Calculated properties

amorphous ZrO2 sandwiched between TiN(001) electrodes, Zr atom (bonded to 5 O at 2.05 to 2.14 Å and 1 N at 2.13 Å; 2.1 Å into the amorphous ZrO2 from the electrode's outer plane) in a stack by r²SCAN ΔSCF (remark: atoms' shifts narrowly missed their lab check; one small model of the interface; the stack has a lower, rebuilt form; a final state screened by an electron from the metal, up to 1 eV under the poorly screened one; the oxide's binding energies are probably too high) => Zr 3d core-level shift relative to the free ZrF4 molecule (solid BE from E_F, molecular BE from E_vac) -9.99 eV